## trigonal germanium diiodide (GeI2) (P-3m1, No. 164), free-standing 2D crystal, 2-layer-thick film
HSE12s results
ionization energy: 6.3 eV